First-principles data

At the SCAN+rVV10 level, monoclinic As1 In2 S3 Sc1 (Cm, No. 8) shows a mean atomic volume of 27.7 Å^3/atom.
At the HSE06 level, Sn2Se5 (C2/m) shows an average Se-site bond length (first coordination sphere) of 2.755 Å.
At the PBEsol level, orthorhombic Lu2 Rh2 Sb1 (Immm, No. 71) shows an incompressibility of 129 GPa.
At the LDA level, trigonal Nb2 S2 Se4 Sn1 (P3m1, No. 156) (remark: doubtful: it includes the strain energy of another functional's geometry) shows a ΔH_f of -0.71 eV atom⁻¹.
At the BEEF-vdW level, Na2MgCdAs2 (P-4m2) shows a computed bandgap energy of 0.28 eV.
According to HSE06, hexagonal Au1 Cu1 Ga2 O4 (P6̄m2, No. 187) (pressurized to 8 GPa) has a computed E_g^dir of 2.748 eV.
At the rVV10 level, HfTaNb2N4 (P4mm) shows a density of states within about 0.2 eV of the Fermi energy of 0.424 states/eV per atom.
According to PET-OMAD-S (machine-learned potential), FeSi-type PdGa has a modulus of rigidity (Hill average) of 50.45 GPa, a Hill Young's modulus E_H of 135.4 GPa, a C11 of 215.3 GPa, a C12 of 106.1 GPa, a C44 of 47.87 GPa and a Poisson's ratio (Voigt–Reuss–Hill average) of 0.342.
According to r2SCAN, tetragonal ordered Ir₃Si₀.₅Ge₀.₅ (I4̄2m, No. 121) (uniaxial strain ε = +2.25% along [001]) has a frequency of the lowest Γ-point optical mode (negative values denote imaginary frequencies) of 58.11 cm-1.
At the mBEEF level, tetragonal Nb2 Ni1 Ti1 (P4mm, No. 99) (remark: doubtful) shows a ⟨v_F⟩ of 2.027 10⁵ m/s.
At the r2SCAN level, monoclinic N6 Sc5 Y1 (P2/m, No. 10) shows a mean atomic volume of 12.0 Å^3/atom.
According to PBEsol, Hf2WPd (Cmmm) (remark: doubtful: it relaxed to a cell whose proportions differ from the given one's by over 8%) has a mean atomic volume of 17.8 Å^3/atom.